* dissociation of C₄H₅O₄⁻ into H⁺ and C₄H₄O₄²⁻ in water, ligand, in any protonation state: succinate: PBE0-D3(BJ)/SMD//B3LYP-D4 with 12 explicit outer waters (remark: the method's mean absolute error on like measurements is 1.6 log units) acid dissociation constant (pKa) at 25 °C 3.9